We ran HSE06 on r²SCAN+rVV10 geometries on Y_Hf–V_O at the head-to-tail 90° (011) DW in o-HfO2 (Pca21) (a twin that exchanges b and c, by the operation (a,c,b), charge +1, defect at (0, 0, 0) and (0.25, -0.25, -0.25) of the non-polar parent's cell, 3-fold O site, one defect per 74 Å² of wall, wall moving with oxygen staying in its cation tetrahedron) (remark: not checked against measurements) and found that its clean-wall barrier for an equal wall area is 0.060 eV.
We ran PBEsol on r²SCAN+rVV10 geometries on La substituting for Zr paired with an O vacancy at the 180° domain wall on (100) in polar orthorhombic (Pca2₁) ZrO2 (with the tetragonal pattern reversed and the polar layers in register, charge +1, defect at (0, 0, 0) and (0.25, -0.25, 0.25) of the non-polar parent's cell, 3-fold O site, one defect per 51 Å² of wall, wall moving with oxygen crossing the cation plane) (remark: not checked against measurements) and found that its clean-wall barrier for an equal wall area is 0.086 eV.
When Mg impurity replacing Hf at the 180° DW on (010) in the polar o-phase (Pca2_1) of Hf0.5Zr0.5O2 (with the tetragonal pattern kept and the polar layers in register, cations ordered in planes that alternate along c, charge -2, defect at (0, 0, 0) of the non-polar parent's cell, one defect per 53 Å² of wall, wall moving with oxygen staying in its cation tetrahedron) is calculated with r²SCAN+rVV10 (remark: not checked against measurements), the clean-wall barrier for an equal wall area is 0.141 eV.
We ran r²SCAN+rVV10 on Gd impurity replacing Hf at the 180° DW on (010) in the polar o-phase (Pca2_1) of Hf0.5Zr0.5O2 (with the tetragonal pattern kept and the polar layers in register, cations ordered in planes that alternate along c, charge -1, defect at (0, 0, 0) of the non-polar parent's cell, one defect per 53 Å² of wall, wall moving with oxygen staying in its cation tetrahedron) (remark: not checked against measurements) and found that its clean-wall barrier for an equal wall area is 0.141 eV.
We ran r²SCAN on r²SCAN+rVV10 geometries on Al impurity replacing Hf at the 180° DW on (100) in the polar o-phase (Pca2_1) of Hf0.5Zr0.5O2 (with the tetragonal pattern reversed and the polar layers in register, cations ordered in planes that alternate along c, charge -1, defect at (0, 0, 0) of the non-polar parent's cell, one defect per 51 Å² of wall, wall moving with oxygen crossing the cation plane) (remark: not checked against measurements) and found that its clean-wall barrier for an equal wall area is 0.105 eV.
When a nitrogen vacancy located in the (10-10) 180° domain wall of wurtzite-structure AlN (the zigzag inversion boundary IDB*, charge +3, one defect per 93 Å² of wall, wall moving held flat) is calculated with r²SCAN+rVV10 (remark: not checked against measurements), the clean-wall barrier for an equal wall area is 3.109 eV.
We ran r²SCAN on r²SCAN+rVV10 geometries on Li in place of Zn at the 180° domain wall on (11-20) in wurtzite ZnO (the armchair inversion boundary, charge -1, one defect per 116 Å² of wall, wall moving held flat) (remark: not checked against measurements) and found that its clean-wall barrier for an equal wall area is 0.966 eV.
When Ta impurity replacing Hf at the 180° DW on (010) in the polar o-phase (Pca2_1) of Hf0.5Zr0.5O2 (with the tetragonal pattern reversed and the polar layers in register, which is locally Pbca, cations ordered in planes that alternate along c, charge +1, defect at (0, 0, 0) of the non-polar parent's cell, one defect per 53 Å² of wall, wall moving with oxygen crossing the cation plane) is calculated with LDA on r²SCAN+rVV10 geometries (remark: not checked against measurements), the clean-wall barrier for an equal wall area is 0.766 eV.